Computed values

Crystal; Space group; Case; Method; Frequency below which heat is carried (50%) [cm-1]; Frequency below which heat is carried (90%) [cm-1]
2H-molybdenum(IV) selenide; P63/mmc; calculated at 300 K; r2SCAN+rVV10; 59; 122
orthorhombic Ca3 P4; Fdd2; calculated at 600 K; r²SCAN; 64; 130
trigonal Cl1 Eu2 H3; P-3m1; calculated at 300 K; r²SCAN; 60; 113
triclinic Cr1 O6 Pd2; P-1; calculated at 300 K; r2SCAN+rVV10; 95; 217
monoclinic Lu1 Mo1 O4; C2/c; calculated at 600 K; r2SCAN+U; 64; 376
orthorhombic As1 Cu1 K2; Cmcm; calculated at 300 K; r2SCAN+rVV10; 39; 110
rhombohedral Nb1 Ni2 Sc1 Sn2; R3m; calculated at 600 K; r²SCAN; 70; 135
monoclinic Cu1 O3 Ta1; C2/m; calculated at 600 K; r²SCAN; 35; 218